Calculated properties

We ran PET-OMat-S (machine-learned potential) on Sc3Zr (Cmmm) and found that its shear modulus (VRH average) is 24.04 GPa, its Young's modulus (Voigt–Reuss–Hill average) is 63.45 GPa, its ν_VRH is 0.320, its speed of sound (longitudinal, polycrystalline) is 4.817 km/s, its aggregate shear-wave velocity V_S is 2.478 km/s and its θ_D from elastic constants is 286.5 K.

When Cs2KSc3Te6 (C2/m) is calculated with PET-MAD-S 1.6 (machine-learned potential), the shear modulus (VRH average) is 20.37 GPa, the Young's modulus (Voigt–Reuss–Hill average) is 50.41 GPa, the ν_VRH is 0.237, the speed of sound (longitudinal, polycrystalline) is 3.527 km/s, the aggregate shear-wave velocity V_S is 2.070 km/s and the θ_D from elastic constants is 208.7 K.

When CuNiMg2 (P4/mmm) is calculated with PET-OMat-S (machine-learned potential), the shear modulus (VRH average) is 31.59 GPa, the Young's modulus (Voigt–Reuss–Hill average) is 83.50 GPa, the elastic modulus C11 is 93.61 GPa, the elastic modulus C12 is 71.21 GPa, the elastic modulus C13 is 70.73 GPa and the elastic modulus C33 is 90.13 GPa.

When Sc5GaN6 (Pmmm) is calculated with PET-OMAD-S (machine-learned potential), the shear modulus (VRH average) is 145.0 GPa, the Young's modulus (Voigt–Reuss–Hill average) is 348.1 GPa, the ν_VRH is 0.200, the speed of sound (longitudinal, polycrystalline) is 8.964 km/s, the aggregate shear-wave velocity V_S is 5.488 km/s and the θ_D from elastic constants is 814.0 K.

When TiO2(B) (C2/m) is calculated with GGA-PBEsol, the shear modulus (VRH average) is 64.10 GPa, the Young's modulus (Voigt–Reuss–Hill average) is 173.2 GPa, the ν_VRH is 0.351, the speed of sound (longitudinal, polycrystalline) is 8.658 km/s and the aggregate shear-wave velocity V_S is 4.144 km/s. Measurements on TiO2 (rutile, P42/mnm) find a shear modulus of 112.4 GPa (ultrasonic), a Poisson's ratio of 0.28, a longitudinal speed of sound of 9.262 km/s (single crystal, 298 K, Hill average from single-crystal constants, ultrasonic pulse) and a transverse speed of sound of 5.04 km/s (isotropic polycrystalline average). Measurements on TiO2 (tetragonal) find a Young's modulus of 283 GPa.

We ran MACE-MPA-0 (machine-learned potential) on CdCaOSe (P6_3mc) and found that its shear modulus (VRH average) is 27.43 GPa, its Young's modulus (Voigt–Reuss–Hill average) is 71.30 GPa, its elastic modulus C11 is 93.17 GPa, its elastic modulus C12 is 40.96 GPa, its elastic modulus C13 is 40.60 GPa and its elastic modulus C33 is 103.8 GPa.

We ran PET-OMat-S (machine-learned potential) on Al2Ga2InP5 (Cm) and found that its shear modulus (VRH average) is 43.55 GPa, its Young's modulus (Voigt–Reuss–Hill average) is 109.3 GPa, its ν_VRH is 0.254, its empirical Vickers hardness estimate is 6.577 GPa, its speed of sound (longitudinal, polycrystalline) is 6.131 km/s and its aggregate shear-wave velocity V_S is 3.519 km/s.

When Ba2Li2SbAs (P-6m2) is calculated with PET-OMat-S+D3(BJ) (machine-learned potential), the shear modulus (VRH average) is 26.19 GPa, the Young's modulus (Voigt–Reuss–Hill average) is 62.88 GPa, the elastic modulus C11 is 74.17 GPa, the elastic modulus C12 is 14.99 GPa, the elastic modulus C13 is 22.87 GPa and the elastic modulus C33 is 48.61 GPa.

When Ca3BaSe4 (P4/mmm) is calculated with PET-MAD-S 1.6 (machine-learned potential), the shear modulus (VRH average) is 30.80 GPa, the Young's modulus (Voigt–Reuss–Hill average) is 75.94 GPa, the elastic modulus C11 is 84.63 GPa, the elastic modulus C12 is 37.39 GPa, the elastic modulus C13 is 18.61 GPa and the elastic modulus C33 is 107.9 GPa.

We ran vdW-DF3-opt2 on CsRbV2N4 (F-43m) and found that its shear modulus (VRH average) is 41.34 GPa, its Young's modulus (Voigt–Reuss–Hill average) is 110.2 GPa, its highest Gamma-point phonon wavenumber of the calculated cell is 1050 1/cm, its ν_VRH is 0.333, its speed of sound (longitudinal, polycrystalline) is 6.134 km/s and its aggregate shear-wave velocity V_S is 3.068 km/s.

When Ga4BaGe3 (P4/mmm) is calculated with PET-OMat-S (machine-learned potential), the shear modulus (VRH average) is 14.36 GPa, the Young's modulus (Voigt–Reuss–Hill average) is 38.89 GPa, the elastic modulus C11 is 65.94 GPa, the elastic modulus C12 is 42.67 GPa, the elastic modulus C13 is 27.74 GPa and the elastic modulus C33 is 73.02 GPa.

We ran PET-OMAD-S (machine-learned potential) on Al2ZnCuBa2 (P-6m2) and found that its shear modulus (VRH average) is 11.77 GPa, its Young's modulus (Voigt–Reuss–Hill average) is 31.99 GPa, its elastic modulus C11 is 57.80 GPa, its elastic modulus C12 is 41.59 GPa, its elastic modulus C13 is 24.89 GPa and its elastic modulus C33 is 49.29 GPa.

We ran PET-OMAD-S (machine-learned potential) on La2PSe (R-3m) and found that its shear modulus (VRH average) is 30.72 GPa, its Young's modulus (Voigt–Reuss–Hill average) is 80.09 GPa, its elastic modulus C11 is 104.1 GPa, its elastic modulus C12 is 43.91 GPa, its elastic modulus C13 is 54.11 GPa and its elastic modulus C33 is 99.12 GPa.

We ran PET-MAD-S 1.6 (machine-learned potential) on Al5In3P6As2 (R3m) and found that its shear modulus (VRH average) is 37.91 GPa, its Young's modulus (Voigt–Reuss–Hill average) is 96.55 GPa, its elastic modulus C11 is 127.6 GPa, its elastic modulus C12 is 46.04 GPa, its elastic modulus C13 is 36.84 GPa and its elastic modulus C33 is 144.6 GPa.

When Rb2PdF2Cl2 (Pmm2) is calculated with GGA-PBEsol, the shear modulus (VRH average) is 9.09 GPa, the Young's modulus (Voigt–Reuss–Hill average) is 22.96 GPa, the ν_VRH is 0.262, the speed of sound (longitudinal, polycrystalline) is 2.790 km/s and the aggregate shear-wave velocity V_S is 1.583 km/s.

When PdZnSrGe2 (I-4m2) is calculated with PET-MAD-S 1.6 (machine-learned potential), the shear modulus (VRH average) is 35.35 GPa, the Young's modulus (Voigt–Reuss–Hill average) is 91.68 GPa, the elastic modulus C11 is 129.8 GPa, the elastic modulus C12 is 32.28 GPa, the elastic modulus C13 is 58.04 GPa and the elastic modulus C33 is 121.8 GPa.